Computed values

Compound; Symmetry; Case; measured; Functional; Remark; Result
AuCuCs₂Br₆; I4/mmm; -; -; PBEsol; doubtful: two programs disagree under PBEsol; electron effective mass 0.28 m_e
AlCuS₂; P3m1; -; -; r2SCAN; -; highest zone-centre vibration of the computed cell 535.7 cm⁻¹
Sb₄AlNAs₄; I4̄; ε = +1% along [110], all other strain components zero; -; PET-OMAD-S (machine-learned potential); -; lowest optical phonon at the zone centre (negative if imaginary) 45.91 cm⁻¹
HfRuIrAl; F-43m; +1% uniaxial strain along [111]; -; QSGW; -; theoretical band gap 0.3 eV
Al₂In₂NSb₃; P4̄m2; -; -; PBEsol; without LO-TO splitting; highest zone-center phonon 342 cm-1
Ga₂ScN₃; Imm2; using the ScIn₂N₃ cell parameters; -; DSH; -; theoretical band gap 2.6 eV
scheelite WCaO₄; -; -; -; RS-DDH; -; theoretical band gap 6.7 eV
RbF₂; I4/mmm; +2% axial strain in the [100] direction; -; HSE06; -; volume 20 Å³/atom
ordered In₀.₆Al₀.₄As₀.₈Sb₀.₂; R3m; -; -; HSE06; -; "shear modulus (Hill average) 31.70 GPa; Young's modulus (Hill average) 80.74 GPa; elastic constant C11 106.1 GPa; elastic constant C12 37.65 GPa; elastic constant C13 32.05 GPa; elastic constant C33 119.9 GPa"
Au₃PdZr₂; P4mm; -; -; PBEsol; -; "density of states within about 0.2 eV of the Fermi level 0.436 states/eV per atom; shear modulus (Hill average) 56.99 GPa; Young's modulus (Hill average) 154.0 GPa; elastic constant C11 200.7 GPa; elastic constant C12 171.1 GPa; elastic constant C13 123.8 GPa"
AlMg₄; I4/m; -; -; HSE06; -; formation energy 0.0 eV/atom
Sr₄SbPBr₂; I4̄m2; at p = 4 GPa; -; r2SCAN; -; lowest optical phonon at the zone centre (negative if imaginary) 57.68 cm⁻¹
MnCd₂Cl₆; P3̄1m; -; -; MS2; -; magnetic moment 0.6 μB/atom
Cd6Zn2SSe7; P3m1; +4.5% biaxial strain in the (0001) plane; -; MACE-MPA-0 (machine-learned potential); -; "energy relative to the unstrained cell 26.32 meV/atom; mean in-plane stress, positive in tension 3.180 GPa"
LaAgCdSb2; P3m1; +1.5% shear strain between [11-20] and [1-100]; -; HSE06; -; theoretical band gap 0.5 eV
AlCuRhTi; F4̄3m; -; -; AM05; -; formation energy -0.6 eV/atom
Ga₆InP₇; Imm2; -; -; PBEsol; -; "lowest optical phonon at the zone centre (negative if imaginary) 57.02 cm⁻¹; mean electronic relative permittivity 10.80; long-wavelength refractive index (mean over directions) 3.286"
SnNa₂TeO₆; R3; -; -; PBEsol; -; static dielectric constant 8
ordered Ge₀.₂Si₀.₈; Imm2; -; -; GFN1-xTB (tight binding); -; volume 22 Å³/atom
RbAuC2; P42/mmc; -; -; HSE06+BSE; -; binding energy of the lowest direct exciton 0.766 eV
Al₂BiLaO₆; Imm2; -1.5% axial strain in the [100] direction; -; SevenNet-0 (machine-learned potential); -; lowest optical phonon at the zone centre (negative if imaginary) -28.92 cm⁻¹
ordered Ga₀.₇₅Al₀.₂₅Sb₀.₅As₀.₅; Pmm2; -; -; r2SCAN; -; theoretical band gap 0.4 eV
Mo; Im-3m; -; resistivity 5 μΩ cm; r2SCAN; -; resistivity at 300 K 5 μΩ cm
AgLaCs₂I₆; P3̄m1; -; -; HSE06; -; "theoretical smallest direct gap 3.672 eV; hole mass (harmonic mean over directions) 1.282 m_e; elastic constant C11 16.31 GPa; elastic constant C12 6.56 GPa; elastic constant C13 4.22 GPa; elastic constant C33 19.62 GPa"